Calculated properties

BEEF-vdW on rescaled rev-vdW-DF2 geometries gives subsurface H_i in PtSi(011) (Si termination) (with b < a < c, 10.1 H/nm² adsorbed layer (8 per cell), its most weakly bound atom at the lowest-energy site 2.37–4.73 Å deep, the rest of the layer staying on the surface) (remark: the same calculation in rev-vdW-DF2 missed its lab check on pure metals; reference state: metastable, as a structure with two adatoms bonded lies lower) an energy with respect to surface-adsorbed H of 1.25 eV.

BEEF-vdW on rescaled rev-vdW-DF2 geometries predicts that subsurface interstitial H in stepped Ir(211) (hydrogen overlayer of 15.1 atoms/nm² (11 per cell), most loosely bound atom at its most stable interstitial site 2.15–4.3 Å deep, others left adsorbed) (remark: the same calculation in rev-vdW-DF2 missed its lab check on pure metals) has an energy with respect to surface-adsorbed H of 1.39 eV.